With LAK on r2SCAN geometries, we obtain for an O atom (bonded to 2 In and 2 Zn; 3.00 Å from the defect) at interstitial H (charge -1; as H on metal; nearest metals Zn at 1.8 Å, In at 2.0 Å, Zn at 2.8 Å, Zn at 3.0 Å and In at 3.0 Å) in amorphous In-Zn-O with In:Zn = 1:2 (remark: such values missed their lab check; a learned potential made the glass; usually not the lowest form at this charge) a quadrupole coupling C_Q of ¹⁷O of 2.60 MHz.
With DFT-r2SCAN, we obtain for an O atom (bonded to 1 In and 2 Ga; 3.71 Å from the defect) at an O vacancy holding two H (charge 0; as two H on metals; the missing O was bonded to 1 In, 2 Ga and 1 Zn; nearest metals Ga at 1.7 Å, Zn at 1.8 Å, In at 2.2 Å, Ga at 3.1 Å and In at 3.7 Å) in amorphous In-Ga-Zn oxide (In:Ga:Zn = 2:1:1) (remark: such values missed their lab check; a learned potential made the glass) a quadrupole coupling C_Q of ¹⁷O of -4.47 MHz and a field-gradient asymmetry η of 0.69.
With LAK on r2SCAN geometries, we obtain for an O atom (bonded to 3 Ga; 1.68 Å from the defect) at interstitial H (charge +1; as a hydroxyl; nearest metals Ga at 2.3 Å, Ga at 2.4 Å, Ga at 2.7 Å, Ga at 2.9 Å and Ga at 3.0 Å) in amorphous Ga-Zn oxide (Ga:Zn = 5:1) (remark: such values missed their lab check; a learned potential made the glass) a quadrupole coupling C_Q of ¹⁷O of 3.63 MHz.
Calculations on an O atom (of a hydroxyl; neighbours Ga at 1.90 Å (which has 4 O), Zn at 2.04 Å (4 O), Zn at 2.26 Å (5 O); H at 1.011 Å; 1.01 Å from the defect) at interstitial H (charge +1; as a hydroxyl; nearest metals Zn at 2.3 Å, Zn at 2.5 Å, Ga at 2.6 Å, Zn at 2.8 Å and Zn at 2.9 Å) in amorphous Ga-Zn-O with Ga:Zn = 1:2 with DFT-r2SCAN (remark: such values missed their lab check; a learned potential made the glass) yield a quadrupole coupling C_Q of ¹⁷O of -4.13 MHz and a field-gradient asymmetry η of 0.42.
Calculations on an O atom (bonded to 1 In and 2 Ga; 2.61 Å from the defect) at interstitial H (charge -1; as H on metal; nearest metals In at 1.8 Å, Ga at 2.5 Å, Ga at 2.7 Å, Ga at 2.9 Å and Ga at 3.0 Å) in amorphous In-Ga-O with In:Ga = 1:5 with DFT-r2SCAN (remark: such values missed their lab check; a learned potential made the glass; usually not the lowest form at this charge) yield a quadrupole coupling C_Q of ¹⁷O of 5.80 MHz and a field-gradient asymmetry η of 0.48.
Calculations on an O atom (bonded to 4 In; 3.57 Å from the defect) at interstitial H (charge -1; as a hydroxyl; nearest metals In at 2.4 Å, Zn at 2.5 Å, In at 2.7 Å, In at 2.9 Å and In at 2.9 Å) in amorphous In-Zn-O with In:Zn = 5:1 with LAK on r2SCAN geometries (remark: such values missed their lab check; a learned potential made the glass; it may ionize in a larger cell; metals trap two of the electrons, and in HSE06 such forms are almost never as stable as charge +1) yield a quadrupole coupling C_Q of ¹⁷O of -2.03 MHz.
With r2SCAN with semicore states, we obtain for an O atom (bonded to 2 Ga and 1 Zn at 1.83 to 2.14 Å) in amorphous Ga-Zn-O with Ga:Zn = 2:1 (defect-free, quenched sample 6) (remark: such values missed their lab check; a learned potential made the glass; the sign means little, as η is near 1) a quadrupole coupling C_Q of ¹⁷O of 3.61 MHz.
Calculations on an O atom (bonded to 3 In and 1 Ga at 1.86 to 2.38 Å) in amorphous mixed oxide of indium, gallium and zinc in the atomic proportions 3:2:1 (defect-free, quenched sample 5) with LAK on r2SCAN geometries (remark: such values missed their lab check; a learned potential made the glass) yield a quadrupole coupling C_Q of ¹⁷O of 3.55 MHz.
With LAK on r2SCAN geometries, we obtain for an O atom (bonded to 2 In and 1 Ga; 3.37 Å from the defect) at interstitial H (charge -1; as a hydroxyl; nearest metals Ga at 2.3 Å, Ga at 2.5 Å, Ga at 2.5 Å, Ga at 2.6 Å and In at 3.0 Å) in amorphous In-Ga-O with In:Ga = 1:2 (remark: such values missed their lab check; a learned potential made the glass; metals trap two of the electrons, and in HSE06 such forms are almost never as stable as charge +1; includes a lasting rearrangement of the glass) a quadrupole coupling C_Q of ¹⁷O of -2.13 MHz.
Calculations on an O atom (bonded to 4 In; to 3 In without the defect; 3.81 Å from the defect) at an O vacancy (charge 0; the missing O was bonded to 4 In; nearest metals In at 1.7 Å, In at 1.9 Å, In at 2.3 Å, In at 2.4 Å and Ga at 3.5 Å) in amorphous In-Ga-O with In:Ga = 2:1 with HSE06 on r2SCAN geometries (remark: such values missed their lab check; a learned potential made the glass; it may ionize in a larger cell) yield a quadrupole coupling C_Q of ¹⁷O of 3.80 MHz.
With HSE06 on r2SCAN geometries, we obtain for an O atom (bonded to 3 In and 1 Zn; 2.25 Å from the defect) at interstitial H (charge -1; as H on metal; nearest metals In at 1.7 Å, Zn at 1.8 Å, In at 2.1 Å, In at 3.3 Å and In at 3.4 Å) in amorphous In-Zn-O with In:Zn = 2:1 (remark: such values missed their lab check; a learned potential made the glass; usually not the lowest form at this charge) a quadrupole coupling C_Q of ¹⁷O of 1.53 MHz.
With DFT-r2SCAN, we obtain for an O atom (bonded to 1 Ga and 2 Zn; to 1 Ga and 3 Zn without the defect; 3.72 Å from the defect) at an O vacancy holding two H (charge 0; as two H on metals; the missing O was bonded to 4 Zn; nearest metals Zn at 1.6 Å, Zn at 2.1 Å, Zn at 2.1 Å, Zn at 2.7 Å and Zn at 3.5 Å) in amorphous Ga-Zn oxide (Ga:Zn = 1:5) (remark: such values missed their lab check; a learned potential made the glass; includes a lasting rearrangement of the glass) a quadrupole coupling C_Q of ¹⁷O of 3.13 MHz and a field-gradient asymmetry η of 0.84.
With LAK on r2SCAN geometries, we obtain for an O atom (bonded to 3 In and 1 Zn; 2.81 Å from the defect) at interstitial H (charge -1; as H on metal; nearest metals Zn at 1.8 Å, In at 1.9 Å, In at 2.9 Å, In at 3.3 Å and In at 3.4 Å) in amorphous In-Ga-Zn oxide (In:Ga:Zn = 10:1:1) (remark: such values missed their lab check; a learned potential made the glass; the structure isn't a minimum in HSE06; usually not the lowest form at this charge) a quadrupole coupling C_Q of ¹⁷O of 1.82 MHz.
With DFT-r2SCAN, we obtain for an O atom (bonded to 3 Ga and 1 Zn; to 2 Ga and 1 Zn without the defect; 3.86 Å from the defect) at interstitial H (charge +1; as a hydroxyl; nearest metals Ga at 2.4 Å, Ga at 2.4 Å, Zn at 2.5 Å, Zn at 2.6 Å and Zn at 2.9 Å) in amorphous Ga-Zn-O with Ga:Zn = 1:1 (remark: such values missed their lab check; a learned potential made the glass) a quadrupole coupling C_Q of ¹⁷O of 3.28 MHz and a field-gradient asymmetry η of 0.23.
Calculations on an O atom (bonded to 4 In; 3.20 Å from the defect) at an O vacancy with one H 2.1 Å away (charge -1; as H on metal; the missing O was bonded to 2 In and 2 Zn; the metals nearest to the vacant site are In at 1.4 Å, Zn at 2.2 Å, Zn at 2.6 Å, Zn at 2.7 Å and In at 2.7 Å) in amorphous mixed oxide of indium, gallium and zinc in the atomic proportions 5:1:6 with DFT-r2SCAN (remark: such values missed their lab check; a learned potential made the glass; the structure isn't a minimum in HSE06; it may ionize in a larger cell; metals trap two of the electrons, and in HSE06 such forms are almost never as stable as charge +1) yield a quadrupole coupling C_Q of ¹⁷O of 4.21 MHz and a field-gradient asymmetry η of 0.65.
Calculations on an O atom (bonded to 2 In and 1 Ga; 2.35 Å from the defect) at an O vacancy (charge 0; the missing O was bonded to 2 In, 1 Ga and 1 Zn; nearest metals Zn at 1.6 Å, Ga at 1.7 Å, In at 2.4 Å, In at 2.6 Å and In at 3.5 Å) in amorphous In-Ga-Zn oxide (In:Ga:Zn = 2:3:1) with HSE06 on r2SCAN geometries (remark: such values missed their lab check; a learned potential made the glass) yield a quadrupole coupling C_Q of ¹⁷O of 5.49 MHz.